DFT results

crystal & symmetry & functional & states at the Fermi level [per eV per atom] \\
\hline
tetragonal Sc$_3$P$_2$Se & I4/mmm, tetragonal & DFT-r2SCAN & 0.27 \\